Calculated properties

optB86b-vdW predicts that the (110) surface of TiPdZnAl (space group F-43m) (6.5 Å film) has a theoretical band-gap energy of 0.0 eV.

vdW-DF2 predicts that Ta10W8CoRu (space group I4/mmm) has a theoretical band-gap energy of 0.0 eV.

HISS predicts that a (11-20) film of Ga3AlPSb3 (about 8 Å thick (on the ordered crystal's own axes)) has a theoretical band-gap energy of 1.6 eV.

r²SCAN gives MgHgZn2S4 (space group Cm) a theoretical band-gap energy of 1.8 eV.